Calculated properties

* wurtzite GaN in P63mc, Sn on Ga's site next to a vacancy of Ga, charge -1, spin 1/2, about C1 symmetry, nucleus: Ga with 4 N at 1.95 Å, 3.48 Å from the atom with the most spin: HSE (remark: the isotropic part lacks core polarization) isotropic ⁶⁹Ga hyperfine coupling a -7.30 MHz, axial ⁶⁹Ga hyperfine coupling b (A∥ = a + 2b) 0.47 MHz